Cs2NaGaI6 (Fm-3m, No. 225) was studied in r2SCAN+rVV10, where its ρ equals 4.59 g cm⁻³, its energy relative to competing phases equals 96 meV/atom and its E_coh equals 2.63 eV atom⁻¹.